DFT results

Task: estimate the DFT-HSE06 result for Mg2HfZrN4 [P2/m] (+2% biaxial strain in the (001) plane).
Answer: longest Zr–neighbour distance in the first coordination sphere 2.227 angstrom and strain component in the direction normal to (001) -0.654 %

Q: What does DFT-r2SCAN give for Ba3ZrTi2O9 [Amm2] (at 3 GPa)?
A: The longest Zr–neighbour distance in the first coordination sphere is 2.101 angstrom and the volume change is -1.676 %.

Task: estimate the DFT-HSE06 result for orthorhombic calcium zirconate [Pnma] (+0.8% isotropic strain within the (010) plane).
Answer: longest Zr–neighbour distance in the first coordination sphere 2.110 angstrom and strain component in the direction normal to (010) -0.460 %

Q: What does DFT-r2SCAN give for Ta3Zr2Fe2 [C2/m] (+2.4% isotropic strain within the (001) plane)?
A: The longest Zr–neighbour distance in the first coordination sphere is 2.713 angstrom and the strain component in the direction normal to (001) is -3.448 %.

Task: estimate the DFT-r2SCAN result for Zr4InBi [Cmmm] (+2% isotropic strain within the (100) plane).
Answer: longest Zr–neighbour distance in the first coordination sphere 3.387 angstrom and strain component in the direction normal to (100) -1.501 %

Q: What does DFT-r2SCAN give for ZrTi2MoZn2 [Cmmm] (-3% uniaxial strain along [001])?
A: The longest Zr–neighbour distance in the first coordination sphere is 3.198 angstrom and the average transverse strain is 1.284 %.

Q: What does DFT-r2SCAN give for C49 zirconium disilicide (10 GPa)?
A: The longest Zr–neighbour distance in the first coordination sphere is 2.904 angstrom and the volume change is -6.637 %.

Q: What does r2SCAN+D3(BJ) give for ZrSPo [Pnma] (ε_[100] = +3%, uniaxial)?
A: The longest Zr–neighbour distance in the first coordination sphere is 2.562 angstrom and the average transverse strain is -0.501 %.

Task: estimate the DFT-r2SCAN result for strontium zirconate [Cmcm].
Answer: longest Zr–neighbour distance in the first coordination sphere 2.101 angstrom

Q: What does DFT-r2SCAN give for Zr3Ga4 [Immm] (+1% isotropic strain within the (001) plane)?
A: The longest Zr–neighbour distance in the first coordination sphere is 3.245 angstrom and the strain component in the direction normal to (001) is -0.443 %.

Task: estimate the DFT-r2SCAN result for Hf2ZrTiN4 [C2/m] (+2% uniaxial strain along [100]).
Answer: longest Zr–neighbour distance in the first coordination sphere 2.289 angstrom and average transverse strain -0.510 %

Task: estimate the DFT-r2SCAN result for Ba2PbZr3O9 [C2] (+2.4% isotropic strain within the (100) plane).
Answer: longest Zr–neighbour distance in the first coordination sphere 2.247 angstrom and strain component in the direction normal to (100) -1.575 %